DFT results

According to r²SCAN on r²SCAN+rVV10 geometries, one H2O molecule in a-SiCN:H with 39 at.% H (modeled as Si36N22C28H54) (lowest-energy site in one cell, centered 2.17 Å from the nearest atom of the pristine glass, shortest contact H–N 1.88 Å) (remark: not checked against measurements; the glass is a bond-switching model; for the intact gas, which may also react with the glass) has a solution energy (from the free gas, negative if bound) of -0.55 eV. According to rev-vdW-DF2 on r²SCAN+rVV10 geometries, one Ne atom in sp²-bonded amorphous BN (lowest-energy site in one cell, centered 3.11 Å from the nearest atom of the pristine glass, shortest contact Ne–B 3.11 Å) (remark: not checked against measurements; the glass is a bond-switching model) has a solution energy (from the free gas, negative if bound) of -0.15 eV.